Calculated properties

HSE06 hybrid DFT run on F-decorated V_As near the interface between Al₂O₃ and cation-terminated In₀.₅Ga₀.₅As(001), depth 2.0 Å in In₀.₅Ga₀.₅As from interface 1, upper cation-terminated In₀.₅Ga₀.₅As(001)/Al₂O₃ interface (remark: one site in one model) finished: total spin magnetic moment (q = -2) = 0.00 μB, shortest interatomic distance from the F atom to a bonded neighbour, Ga, charge state -2 = 1.847 Å, net atomic charge on the F atom from IAO population analysis, charge state -2 = -0.52 e
r2SCAN-D4 on a saddle from the learned potential OrbMol-v2 run on Ni(PF₃)₃ + CH₄ → NiH(CH₃)(PF₃)₃ (gas phase, oxidative addition) (remark: not checked against measurements; DFT didn't confirm this saddle) finished: singlet transition-state energy without ZPE relative to the free reactants = 90.7 kJ mol⁻¹
r2SCAN+rVV10 on rev-vdW-DF2 geometries run on clean rutile TiO₂(110) slab, ordered monolayer of the carboxylic acid C8H8O2 (R-COOH → RCOO* + H*, R = benzyl, H* on a surface anion) (remark: this kind of calculation missed its lab check; sensitive to the slab's thickness; at one density or more, not every molecule is bonded to the surface; at one density or more, protons moved, so the layer isn't quite the equation's product) finished: optimal packing density among 2.61, 3.49 and 5.23 (lowest energy per molecule) = 2.61 molecules/nm²
r2SCAN molecular dynamics run on initially bare amorphous InGaZnO4, then modified (added HF: 7.7 per nm²), recoil ejection of H2O from the surface, kick along the outward normal to the group H2O as a whole, which has 1 O-Zn bond to the surface and whose O lies 0.65 Å below the highest atom, 1.16 nm² cell at 0 K, one trajectory after a recoil of 1.765 eV (remark: may be off, as the trajectory didn't conserve energy well; a learned potential made the glass) finished: spin magnetic moment within the atom-centered spheres of the H₂O at 13.3 fs into the trajectory = 0.00 μB, spin magnetic moment within the atom-centered spheres of the H₂O at 26.8 fs into the trajectory = 0.00 μB, spin magnetic moment within the atom-centered spheres of the H₂O at 44.8 fs into the trajectory = 0.00 μB, spin magnetic moment within the atom-centered spheres of the H₂O at 64.3 fs into the trajectory = 0.00 μB, spin magnetic moment within the atom-centered spheres of the H₂O at 85.3 fs into the trajectory = 0.00 μB, spin magnetic moment within the atom-centered spheres of the H₂O at 109.3 fs into the trajectory = 0.00 μB
RPBE on rescaled r2SCAN geometries run on Os₂Al₃ (#139), unsupported Ø 0.75 nm nanowire with [100] axial orientation, made, 10 atoms per unit cell, composition Al₆Os₄, T = 300 K, transport along the wire axis (remark: not checked against measurements; functionals differ widely on its moments) finished: ballistic conductance at E − E_F = -0.2 eV = 5.39 G₀, ballistic conductance at E − E_F = -0.1 eV = 4.77 G₀, ballistic conductance at E − E_F = +0.1 eV = 5.12 G₀, ballistic conductance at E − E_F = +0.2 eV = 5.00 G₀
TASK run on interstitial O near the interface of HfO₂/SiO₂ on Si(001), 0.6 Å into Si from interface 1, upper Si(001)/SiO₂ interface, 2 Si bonds at q = 0, 2 Si bonds at q = -2 (remark: one site in one model; one charge is only metastable; its rebonding leaves an atom further out short of a bond; not converged with the cell's size; its depth differs with its charge; the same calculation in HSE06 missed its lab check) finished: E(-1/-2) − E_V, with E_V of Si = 1.10 eV
HSE06 on r2SCAN+rVV10 geometries run on wurtzite-type GaN with chromium substituted on 25% of the cation sites, zero external stress, single Ga₃₆Cr₁₂N₄₈ SQS cell, lowest-lying free (unconstrained) switching path found, 48-f.u. cell (remark: not checked against measurements; a structure has almost no gap, so the k-mesh may be too coarse; an electronic state is unsure) finished: polarization switching barrier = 95.9 meV per formula unit
r2SCAN meta-GGA run on a-InGaZnO (In:Ga:Zn = 1:4:1), O atom (bonded to 2 Ga and 1 Zn; 3.72 Å from the defect) at interstitial H (charge -1; as H on metal; nearest metals In at 1.9 Å, Ga at 1.9 Å, Zn at 2.6 Å, Ga at 2.8 Å and Zn at 3.1 Å) (remark: such values missed their lab check; a learned potential made the glass; usually not the lowest form at this charge; includes a lasting rearrangement of the glass) finished: ¹⁷O QCC (C_Q) = 4.71 MHz, EFG asymmetry parameter η = 0.22